DFT results

| formula | case | functional | remark | result |
|---|---|---|---|---|
| In-site Be in free-standing InSe single layer | - | HSE06 | such sites, shapes and spins missed their lab check | net magnetic moment from spin at q = +1 0.0 μB; nearest-neighbor Be–Se distance in charge state +1 2.15 Å; net atomic charge of Be from Bader analysis, charge state +1 1.62 e; net magnetic moment from spin at q = 0 1 μB; nearest-neighbor Be–Se distance in charge state 0 2.20 Å; net atomic charge of Be from Bader analysis, charge state 0 1.53 e |
| an O vacancy with added F near the interface of amorphous HfO2 on amorphous InGaZn4O7 | 2.7 Å into the amorphous InGaZn4O7 from interface 1 | HSE06 | one site in one model | net spin polarization N↑ − N↓ in charge state +1 0.00 μB; shortest bond length of the F atom, to Zn, charge state +1 2.037 Å; IAO charge of the F atom, charge state +1 -0.76 e |
| Mo vacancy (V_Mo) in an unsupported 2H-MoS2 monolayer | - | HSE06 | such sites, shapes and spins missed their lab check | net magnetic moment from spin at q = -1 1 μB; net magnetic moment from spin at q = -2 0.0 μB |
| V_O+2H near the interface of a-SiO2 on a-InGaZnO4 (model 2) | d_int = 6.6 Å (in a-InGaZnO4, from interface #1) | HSE06 | one site in one model; the passivant doesn't stay bonded at the defect | net spin polarization N↑ − N↓ in charge state +4 0.00 μB |
| single oxygen vacancy co-decorated with H and F near the amorphous HfO2/amorphous InGa3Zn2O8 heterointerface | d_int = 0.7 Å (in a-InGa3Zn2O8, from interface #1) | HSE06 | one site in one model | net spin polarization N↑ − N↓ in charge state +2 0.00 μB |
| Ta on Mo's site beside a vacancy of Te in free-standing monolayer 2H-MoTe2 | - | HSE06 | such sites, shapes and spins missed their lab check | net magnetic moment from spin at q = +1 2 μB; nearest-neighbor Ta–Te distance in charge state +1 2.72 Å; net atomic charge of Ta from Bader analysis, charge state +1 1.20 e; net magnetic moment from spin at q = 0 1 μB; nearest-neighbor Ta–Te distance in charge state 0 2.72 Å; net atomic charge of Ta from Bader analysis, charge state 0 1.19 e |
| substitutional point defect Br_N in an unsupported h-BN monolayer | - | HSE06 | such sites, shapes and spins missed their lab check | net magnetic moment from spin at q = +2 0.0 μB; nearest-neighbor Br–B distance in charge state +2 2.14 Å; net atomic charge of Br from Bader analysis, charge state +2 -0.47 e; net magnetic moment from spin at q = +1 1 μB; nearest-neighbor Br–B distance in charge state +1 2.04 Å; net atomic charge of Br from Bader analysis, charge state +1 -0.51 e |
| Se-substitutional N in freestanding ML 1T-PtSe2 | - | HSE06 | such sites, shapes and spins missed their lab check | net magnetic moment from spin at q = +1 0.0 μB; nearest-neighbor N–Pt distance in charge state +1 2.05 Å; net atomic charge of N from Bader analysis, charge state +1 -0.64 e; net magnetic moment from spin at q = 0 1 μB; nearest-neighbor N–Pt distance in charge state 0 2.10 Å; net atomic charge of N from Bader analysis, charge state 0 -0.68 e |
| O vacancy near the (11-20)-oriented 4H-SiC/SiO2 interface | at a depth of 4.4 Å in amorphous SiO2 from interface 1, 2-fold coordinated by Si | HSE06 | one site in one model | net spin polarization N↑ − N↓ in charge state 0 0.00 μB; shortest Si-Si distance across the vacancy in charge state 0 2.35 Å |
| freestanding 2H-phase WSe2 monolayer with one Se atom replaced by C under 4% in-plane biaxial tension | - | HSE06 | such sites, shapes and spins missed their lab check | net magnetic moment from spin at q = 0 0.0 μB; nearest-neighbor C–W distance in charge state 0 2.05 Å; net atomic charge of C from Bader analysis, charge state 0 -1.09 e; net magnetic moment from spin at q = -1 1 μB; nearest-neighbor C–W distance in charge state -1 2.05 Å; net atomic charge of C from Bader analysis, charge state -1 -1.16 e |
| interstitial H near the interface of amorphous HfO2 on monolayer MoS2 | 4.3 Å into the amorphous HfO2 from interface 1, bonded to 1 Hf + 1 O at charge +1, bonded to 2 Hf at charge -1 | HSE06+D3(BJ) | one site in one model; its depth differs with its charge | net spin polarization N↑ − N↓ in charge state -1 0.00 μB; shortest bond length of the H atom, to Hf, charge state -1 1.888 Å; IAO charge of the H atom, charge state -1 -0.33 e |
| Si dangling bond (backed by two Si and one Ge) with added H near the interface of HfO2/SiO2 on Si0.5Ge0.5(001) strained to Si | d = 0.6 Å from interface 4 into Si0.5Ge0.5, lower Si0.5Ge0.5(001)/SiO2 interface | HSE06 | one site in one model | net spin polarization N↑ − N↓ in charge state 0 0.00 μB |
| a Si dangling bond (backed by two Si and one O) with As in place of the Si near the interface of HfO2/SiO2 on Si(001) | 0.6 Å into the Si from interface 1, the upper (001) face of Si against SiO2 | HSE06 | one site in one model | net spin polarization N↑ − N↓ in charge state -1 1 μB; shortest bond length of the As atom, to Si, charge state -1 2.35 Å; IAO charge of the As atom, charge state -1 -0.05 e; Hirshfeld spin on the main spin-bearing atom, As, q = -1 0.63 μB |
| O vacancy near the monoclinic-HfO2(001)/amorphous-SiO2 interface | at a depth of 4.8 Å in amorphous SiO2 from interface 1, 2-fold coordinated by Si | HSE06 | one site in one model | net spin polarization N↑ − N↓ in charge state +2 0.00 μB; shortest Si-Si distance across the vacancy in charge state +2 4.27 Å |
| Cl on S's site in free-standing monolayer SnS (puckered) | - | HSE06 | such sites, shapes and spins missed their lab check | net magnetic moment from spin at q = +1 0.0 μB; nearest-neighbor Cl–Sn distance in charge state +1 2.62 Å; net atomic charge of Cl from Bader analysis, charge state +1 -0.71 e; net magnetic moment from spin at q = 0 1 μB; nearest-neighbor Cl–Sn distance in charge state 0 2.59 Å; net atomic charge of Cl from Bader analysis, charge state 0 -0.71 e |
| S-substitutional F in freestanding ML 1T-HfS2 | - | HSE06 | a carrier spreads over the cell; such sites, shapes and spins missed their lab check | net magnetic moment from spin at q = 0 1 μB; nearest-neighbor F–Hf distance in charge state 0 2.33 Å; net atomic charge of F from Bader analysis, charge state 0 -0.84 e |
| substitutional tungsten (W_Ga) with additional hydrogen near the a-Al2O3/a-InGaZnO4 heterointerface | d_int = 0.5 Å (in a-InGaZnO4, from interface #1) | HSE06 | one site in one model; the passivant doesn't stay bonded at the defect | net spin polarization N↑ − N↓ in charge state +3 1 μB; Hirshfeld spin on the main spin-bearing atom, W, q = +3 0.77 μB |
| H-adatom-decorated vanadium-on-W defect in unsupported monolayer WS2 (2H phase) | - | HSE06 | the same atoms are lower as another defect; such sites, shapes and spins missed their lab check | net magnetic moment from spin at q = +1 1 μB; nearest-neighbor V–S distance in charge state +1 2.31 Å; net atomic charge of V from Bader analysis, charge state +1 1.43 e; nearest-neighbor H–S distance in charge state +1 1.35 Å; H height above the top atomic layer in charge state +1 1.20 Å; net atomic charge of H from Bader analysis, charge state +1 0.09 e |
| interstitial H near the interface of amorphous Al2O3 on amorphous InGa3Zn2O8 | 4.1 Å into the amorphous Al2O3 from interface 2, bonded to 1 O at charge +1, bonded to 2 Al at charge -1 | HSE06 | one site in one model; its depth differs with its charge | net spin polarization N↑ − N↓ in charge state -1 0.00 μB; shortest bond length of the H atom, to Al, charge state -1 1.716 Å; IAO charge of the H atom, charge state -1 -0.28 e |
| interstitial-type H defect near the boundary of non-crystalline Hf0.5Zr0.5O2 on non-crystalline SiO2 | within amorphous SiO2, 1.3 Å off interface 1, attached to 1 O in charge state q = +1, to 1 Si in charge state q = -1 | HSE06 | one site in one model; the H stays a proton, with its electrons on the stack's own atoms | net spin polarization N↑ − N↓ in charge state 0 1 μB; shortest bond length of the H atom, to O, charge state 0 0.977 Å; IAO charge of the H atom, charge state 0 0.34 e; Hirshfeld spin on the main spin-bearing atom, Si, q = 0 0.52 μB |
| V_O + N near the interface of a-HfO2 on a-In3GaZn2O8 | d_int = 6.4 Å (in a-In3GaZn2O8, from interface #1) | HSE06 | one site in one model | net spin polarization N↑ − N↓ in charge state +3 2 μB; shortest bond length of the N atom, to O, charge state +3 1.231 Å; IAO charge of the N atom, charge state +3 -0.15 e; Hirshfeld spin on the main spin-bearing atom, N, q = +3 0.94 μB |
| vacant N site near the interface of SiO2 on Si3N4 | at a depth of 3.1 Å in amorphous Si3N4 from interface 1, 3-fold coordinated by Si | HSE06 | one site in one model | net spin polarization N↑ − N↓ in charge state +1 0.00 μB; shortest Si-Si distance across the vacancy in charge state +1 2.82 Å |
| a Si vacancy near the interface of SiO2 on Si0.75Ge0.25(001) strained to Si | 2.0 Å into the Si0.75Ge0.25 from interface 2, at a site bonded to 4 Si | HSE06 | one site in one model | net spin polarization N↑ − N↓ in charge state +2 0.00 μB; shortest Si-Si distance across the vacancy in charge state +2 2.32 Å |
| interstitial H near the interface of Al2O3 on Al0.25Ga0.75N(0001) | 1.2 Å into the amorphous Al2O3 from interface 1, the Ga face, (0001), of Al0.25Ga0.75N against Al2O3, bonded to 1 O at charge +1, bonded to 1 Al at charge -1 | HSE06 | one site in one model | net spin polarization N↑ − N↓ in charge state +1 0.00 μB; shortest bond length of the H atom, to O, charge state +1 0.973 Å; IAO charge of the H atom, charge state +1 0.39 e |